Computed values

Compound  Case  Functional  Remark  Result
amorphous ternary oxide containing indium and gallium in a mole ratio of 2 to 1  In atom (neighbours O at 2.12, 2.12, 2.13, 2.21 and 2.21 Å; nearest metal In at 3.15 Å; 2.12 Å from the defect) at an O vacancy (charge +1; the missing O was bonded to 2 In and 1 Ga; nearest metals In at 1.8 Å, In at 2.1 Å, Ga at 2.6 Å, Ga at 3.2 Å and Ga at 3.4 Å)  r²SCAN  a learned potential made the glass; this form is never the stable one in HSE06  s-like net spin within the atom's PAW radius 0.014 electrons; α minus β p-electron population in the atom's PAW sphere 0.023 electrons; spin-up minus spin-down d occupation in the atom's PAW sphere 0.011 electrons
amorphous ternary oxide containing gallium and zinc in a mole ratio of 5 to 1  Ga atom (neighbours O at 1.84, 1.88 and 1.89 Å; H at 1.86 Å; nearest metal Ga at 2.67 Å; 1.53 Å from the defect) at an O vacancy holding one H (charge 0; as H on metal; the missing O was bonded to 3 Ga; nearest metals Ga at 1.5 Å, Ga at 1.8 Å, Ga at 2.1 Å, Ga at 3.2 Å and Ga at 3.7 Å)  r²SCAN  a learned potential made the glass; this form is never the stable one in HSE06  s-like net spin within the atom's PAW radius 0.034 electrons; α minus β p-electron population in the atom's PAW sphere 0.045 electrons; spin-up minus spin-down d occupation in the atom's PAW sphere 0.019 electrons
amorphous InGaZnO4 of low density (5.53 g/cm³)  In atom (neighbours O at 2.05, 2.06, 2.19, 2.26, 2.30 and 2.52 Å; nearest metal In at 3.10 Å; 4.59 Å from the defect) at an O vacancy (charge +1; the missing O was bonded to 2 In and 1 Ga; nearest metals In at 1.9 Å, In at 2.2 Å, Ga at 2.9 Å, Ga at 3.2 Å and Zn at 3.2 Å)  r²SCAN  a learned potential made the glass; this form is never the stable one in HSE06  s-like net spin within the atom's PAW radius 0.001 electrons; α minus β p-electron population in the atom's PAW sphere 0.000 electrons; spin-up minus spin-down d occupation in the atom's PAW sphere 0.000 electrons
amorphous In-Ga-Zn oxide (In:Ga:Zn = 1:1:2)  Ga atom (neighbours O at 1.85, 1.85 and 1.86 Å; nearest metal Ga at 3.10 Å; 1.73 Å from the defect) with the most spin in its sphere at an O vacancy (charge +1; the missing O was bonded to 1 In, 1 Ga and 2 Zn; nearest metals Ga at 1.7 Å, Zn at 2.2 Å, In at 2.4 Å, Zn at 2.9 Å and Ga at 3.2 Å)  LAK on r2SCAN geometries  a learned potential made the glass; this form is never the stable one in HSE06  s-like net spin within the atom's PAW radius 0.083 electrons; α minus β p-electron population in the atom's PAW sphere 0.100 electrons; spin-up minus spin-down d occupation in the atom's PAW sphere 0.006 electrons
amorphous ternary oxide containing indium and gallium in a mole ratio of 1 to 1  In atom (neighbours O at 2.04, 2.05, 2.11 and 2.14 Å; nearest metal Ga at 3.35 Å; 4.82 Å from the defect) at an O vacancy (charge +1; the missing O was bonded to 3 Ga; nearest metals Ga at 1.9 Å, Ga at 2.1 Å, Ga at 2.3 Å, Ga at 3.3 Å and In at 3.4 Å)  r²SCAN  a learned potential made the glass; the structure isn't a minimum in HSE06; it may ionize in a larger cell; this form is never the stable one in HSE06  s-like net spin within the atom's PAW radius 0.005 electrons; α minus β p-electron population in the atom's PAW sphere 0.002 electrons; spin-up minus spin-down d occupation in the atom's PAW sphere 0.001 electrons
amorphous In-Ga-Zn-O (In:Ga:Zn = 3:1:2)  O atom (neighbours Ga at 1.85 Å (which has 3 O), Zn at 1.99 Å (4 O), In at 2.22 Å (6 O); 2.9 Å from the defect) at an O vacancy holding one H (charge 0; as H on metal; the missing O was bonded to 3 In and 1 Ga; nearest metals Zn at 1.7 Å, Ga at 1.8 Å, In at 2.5 Å, Zn at 2.9 Å and Zn at 3.5 Å)  r²SCAN  a learned potential made the glass; this form is never the stable one in HSE06  s-like net spin within the atom's PAW radius 0.006 electrons; α minus β p-electron population in the atom's PAW sphere 0.052 electrons
amorphous In-Ga-Zn-O (In:Ga:Zn = 2:1:3)  Zn atom (neighbours O at 1.90, 1.92 and 1.94 Å; nearest metal In at 2.64 Å; 3.81 Å from the defect) at an O vacancy (charge +1; the missing O was bonded to 3 In and 1 Zn; nearest metals In at 2.3 Å, In at 2.4 Å, Zn at 2.5 Å, In at 2.8 Å and Ga at 3.0 Å)  HSE06 on r2SCAN geometries  a learned potential made the glass; this form is never the stable one in HSE06  s-like net spin within the atom's PAW radius 0.008 electrons; α minus β p-electron population in the atom's PAW sphere 0.036 electrons; spin-up minus spin-down d occupation in the atom's PAW sphere 0.030 electrons
amorphous ternary oxide containing indium and zinc in a mole ratio of 1 to 5  In atom (neighbours O at 2.10, 2.11, 2.18, 2.22 and 2.34 Å; nearest metal Zn at 3.01 Å; 6.63 Å from the defect) at an O vacancy (charge +1; the missing O was bonded to 2 In and 2 Zn; nearest metals Zn at 2.0 Å, In at 2.3 Å, Zn at 2.5 Å, In at 2.9 Å and Zn at 3.3 Å)  LAK on r2SCAN geometries  a learned potential made the glass; it may ionize in a larger cell; this form is never the stable one in HSE06  s-like net spin within the atom's PAW radius 0.003 electrons; α minus β p-electron population in the atom's PAW sphere 0.000 electrons; spin-up minus spin-down d occupation in the atom's PAW sphere 0.000 electrons
amorphous In-Ga-Zn-O (In:Ga:Zn = 1:3:2)  O atom (neighbours Ga at 1.81 Å (which has 4 O), Ga at 1.84 Å (4 O), Zn at 1.97 Å (4 O); 2.55 Å from the defect) at interstitial H (charge 0; as H on metal; nearest metals Zn at 1.7 Å, Ga at 2.8 Å, Ga at 2.8 Å, Zn at 3.0 Å and Zn at 3.1 Å)  LAK on r2SCAN geometries  a learned potential made the glass; the structure isn't a minimum in HSE06; this form is never the stable one in HSE06  s-like net spin within the atom's PAW radius 0.006 electrons; α minus β p-electron population in the atom's PAW sphere 0.048 electrons
amorphous ternary oxide containing indium and zinc in a mole ratio of 2 to 1  O atom (neighbours Zn at 1.95 Å (which has 4 O), In at 2.10 Å (6 O), In at 2.14 Å (6 O); H at 2.27 Å; 2.27 Å from the defect) at interstitial H (charge 0; as H on metal; nearest metals Zn at 1.8 Å, Zn at 1.9 Å, Zn at 2.4 Å, In at 2.6 Å and In at 2.9 Å)  r²SCAN  a learned potential made the glass; the structure isn't a minimum in HSE06; this form is never the stable one in HSE06  s-like net spin within the atom's PAW radius 0.005 electrons; α minus β p-electron population in the atom's PAW sphere 0.156 electrons
amorphous In-Ga-Zn-O (In:Ga:Zn = 2:1:1)  O atom (neighbours Zn at 2.00 Å (which has 4 O), Zn at 2.04 Å (4 O), In at 2.07 Å (4 O), In at 2.43 Å (5 O); 3.27 Å from the defect) at an O vacancy (charge +1; the missing O was bonded to 2 In and 2 Zn; nearest metals In at 2.1 Å, Zn at 2.2 Å, In at 2.3 Å, Zn at 2.5 Å and Zn at 3.5 Å)  r²SCAN  a learned potential made the glass; it may ionize in a larger cell; this form is never the stable one in HSE06  s-like net spin within the atom's PAW radius 0.005 electrons; α minus β p-electron population in the atom's PAW sphere 0.061 electrons
amorphous ternary oxide containing gallium and zinc in a mole ratio of 1 to 1  Ga atom (neighbours O at 1.85, 1.87, 1.96 and 2.24 Å; nearest metal Ga at 2.89 Å; 1.81 Å from the defect) with the most spin in its sphere at an O vacancy (charge +1; the missing O was bonded to 2 Ga and 1 Zn; nearest metals Ga at 1.8 Å, Ga at 1.9 Å, Zn at 2.6 Å, Ga at 3.5 Å and Ga at 3.8 Å)  LAK on r2SCAN geometries  a learned potential made the glass; this form is never the stable one in HSE06  s-like net spin within the atom's PAW radius 0.064 electrons; α minus β p-electron population in the atom's PAW sphere 0.077 electrons; spin-up minus spin-down d occupation in the atom's PAW sphere 0.007 electrons
amorphous Ga-Zn oxide (Ga:Zn = 1:2)  Ga atom (neighbours O at 1.82, 1.87 and 1.90 Å; nearest metal Zn at 2.74 Å; 2.55 Å from the defect) with the most spin in its sphere at interstitial H (charge 0; as a hydroxyl; nearest metals Ga at 2.4 Å, Zn at 2.5 Å, Ga at 2.6 Å, Zn at 2.7 Å and Zn at 2.8 Å)  r²SCAN  a learned potential made the glass; this form is never the stable one in HSE06  s-like net spin within the atom's PAW radius 0.088 electrons; α minus β p-electron population in the atom's PAW sphere 0.092 electrons; spin-up minus spin-down d occupation in the atom's PAW sphere 0.011 electrons
amorphous In-Ga-Zn-O (In:Ga:Zn = 5:1:6)  Zn atom (neighbours O at 1.96, 1.97, 2.14, 2.14 and 2.15 Å; nearest metal Zn at 2.85 Å; 4.08 Å from the defect) at interstitial H (charge 0; as H on metal; nearest metals Zn at 1.7 Å, Zn at 1.7 Å, In at 3.0 Å, Ga at 3.3 Å and Zn at 3.7 Å)  LAK on r2SCAN geometries  a learned potential made the glass; the structure isn't a minimum in HSE06; this form is never the stable one in HSE06  s-like net spin within the atom's PAW radius -0.003 electrons; α minus β p-electron population in the atom's PAW sphere -0.001 electrons; spin-up minus spin-down d occupation in the atom's PAW sphere 0.018 electrons
amorphous In-Ga-Zn-O (In:Ga:Zn = 2:1:2)  Ga atom (neighbours O at 1.82, 1.86 and 1.89 Å; nearest metal Zn at 2.57 Å; 4.32 Å from the defect) with the most spin in its sphere at an O vacancy holding one H (charge 0; as H on metal; the missing O was bonded to 2 In and 2 Zn; nearest metals Zn at 1.9 Å, In at 2.1 Å, In at 2.3 Å, Zn at 2.4 Å and Ga at 2.7 Å)  LAK on r2SCAN geometries  a learned potential made the glass; it may ionize in a larger cell; this form is never the stable one in HSE06  s-like net spin within the atom's PAW radius 0.135 electrons; α minus β p-electron population in the atom's PAW sphere 0.124 electrons; spin-up minus spin-down d occupation in the atom's PAW sphere 0.000 electrons
am-Ga2O3  Ga atom (neighbours O at 1.89, 1.91, 1.92, 1.97 and 2.07 Å; nearest metal Ga at 2.86 Å; 4.48 Å from the defect) at an O vacancy (charge +1; the missing O was bonded to 3 Ga; nearest metals Ga at 1.8 Å, Ga at 2.1 Å, Ga at 3.0 Å, Ga at 3.2 Å and Ga at 3.3 Å)  r²SCAN  a learned potential made the glass; this form is never the stable one in HSE06  s-like net spin within the atom's PAW radius 0.001 electrons; α minus β p-electron population in the atom's PAW sphere 0.001 electrons; spin-up minus spin-down d occupation in the atom's PAW sphere 0.000 electrons
amorphous ternary oxide containing indium and zinc in a mole ratio of 1 to 3  O atom (neighbours Zn at 1.97 Å (which has 4 O), Zn at 1.99 Å (4 O), Zn at 2.00 Å (4 O), Zn at 2.17 Å (5 O); 2.41 Å from the defect) at interstitial H (charge 0; as H on metal; nearest metals Zn at 1.8 Å, Zn at 1.8 Å, Zn at 2.4 Å, Zn at 3.0 Å and Zn at 3.1 Å)  r²SCAN  a learned potential made the glass; the structure isn't a minimum in HSE06; this form is never the stable one in HSE06  s-like net spin within the atom's PAW radius 0.004 electrons; α minus β p-electron population in the atom's PAW sphere 0.151 electrons
amorphous ternary oxide containing gallium and zinc in a mole ratio of 1 to 5  Zn atom (neighbours O at 1.96, 1.97, 1.99 and 2.07 Å; H at 1.73 Å; nearest metal Zn at 2.93 Å; 1.73 Å from the defect) at interstitial H (charge 0; as H on metal; nearest metals Zn at 1.7 Å, Zn at 1.8 Å, Zn at 2.4 Å, Zn at 2.7 Å and Zn at 3.4 Å)  HSE06 on r2SCAN geometries  a learned potential made the glass; the structure isn't a minimum in HSE06; this form is never the stable one in HSE06  s-like net spin within the atom's PAW radius -0.015 electrons; α minus β p-electron population in the atom's PAW sphere -0.001 electrons; spin-up minus spin-down d occupation in the atom's PAW sphere 0.084 electrons
amorphous In-Ga-Zn-O (In:Ga:Zn = 2:3:1)  O atom (neighbours Ga at 1.91 Å (which has 3 O), Zn at 1.95 Å (4 O), In at 2.37 Å (5 O), In at 2.38 Å (5 O); 2.19 Å from the defect) at an O vacancy (charge +1; the missing O was bonded to 2 In and 2 Ga; nearest metals Ga at 1.8 Å, Ga at 2.1 Å, In at 2.2 Å, In at 2.5 Å and Zn at 3.3 Å)  LAK on r2SCAN geometries  a learned potential made the glass; this form is never the stable one in HSE06  s-like net spin within the atom's PAW radius 0.011 electrons; α minus β p-electron population in the atom's PAW sphere 0.074 electrons
amorphous In-Zn oxide (In:Zn = 1:1)  O atom (neighbours Zn at 1.98 Å (which has 4 O), Zn at 2.02 Å (4 O), Zn at 2.13 Å (4 O), In at 2.15 Å (6 O); 2.47 Å from the defect) at interstitial H (charge 0; as H on metal; nearest metals Zn at 1.7 Å, In at 2.1 Å, Zn at 2.4 Å, Zn at 2.9 Å and In at 3.0 Å)  HSE06 on r2SCAN geometries  a learned potential made the glass; the structure isn't a minimum in HSE06; this form is never the stable one in HSE06  s-like net spin within the atom's PAW radius 0.004 electrons; α minus β p-electron population in the atom's PAW sphere 0.103 electrons
amorphous In-Ga oxide (In:Ga = 3:1)  In atom (neighbours O at 2.05, 2.10, 2.11, 2.11 and 2.22 Å; nearest metal In at 3.16 Å; 4.99 Å from the defect) at an O vacancy (charge +1; the missing O was bonded to 2 In and 2 Ga; nearest metals Ga at 1.8 Å, Ga at 2.2 Å, In at 2.5 Å, In at 2.6 Å and In at 3.6 Å)  LAK on r2SCAN geometries  a learned potential made the glass; it may ionize in a larger cell; this form is never the stable one in HSE06  s-like net spin within the atom's PAW radius 0.007 electrons; α minus β p-electron population in the atom's PAW sphere 0.003 electrons; spin-up minus spin-down d occupation in the atom's PAW sphere 0.001 electrons
amorphous In-Ga-Zn-O (In:Ga:Zn = 1:3:6)  O atom (neighbours Ga at 1.81 Å (which has 3 O), Ga at 1.83 Å (3 O), Zn at 2.04 Å (4 O); 2.63 Å from the defect) at an O vacancy holding one H (charge 0; as H on metal; the missing O was bonded to 1 Ga and 3 Zn; nearest metals Ga at 1.8 Å, Zn at 1.9 Å, Zn at 2.2 Å, Zn at 2.7 Å and Zn at 3.3 Å)  LAK on r2SCAN geometries  a learned potential made the glass; this form is never the stable one in HSE06  s-like net spin within the atom's PAW radius 0.004 electrons; α minus β p-electron population in the atom's PAW sphere 0.060 electrons
amorphous In-Ga-Zn-O (In:Ga:Zn = 4:1:1)  O atom (neighbours In at 2.10 Å (which has 4 O), Zn at 2.13 Å (5 O), In at 2.27 Å (6 O), In at 2.29 Å (4 O); 3.31 Å from the defect) at an O vacancy holding one H (charge 0; as H on metal; the missing O was bonded to 2 In, 1 Ga and 1 Zn; nearest metals Zn at 1.9 Å, In at 1.9 Å, Zn at 2.7 Å, In at 2.7 Å and In at 3.5 Å)  LAK on r2SCAN geometries  a learned potential made the glass; it may ionize in a larger cell; this form is never the stable one in HSE06  s-like net spin within the atom's PAW radius 0.007 electrons; α minus β p-electron population in the atom's PAW sphere 0.053 electrons
amorphous In-Ga-Zn-O (In:Ga:Zn = 1:4:1)  Ga atom (neighbours O at 1.86, 1.91, 1.92, 1.94 and 1.98 Å; nearest metal Zn at 2.74 Å; 4.76 Å from the defect) at an O vacancy holding one H (charge 0; as H on metal; the missing O was bonded to 1 In and 3 Ga; nearest metals Ga at 1.8 Å, Ga at 2.0 Å, Ga at 2.4 Å, In at 2.5 Å and Ga at 3.3 Å)  HSE06 on r2SCAN geometries  a learned potential made the glass; this form is never the stable one in HSE06  s-like net spin within the atom's PAW radius 0.002 electrons; α minus β p-electron population in the atom's PAW sphere 0.003 electrons; spin-up minus spin-down d occupation in the atom's PAW sphere 0.001 electrons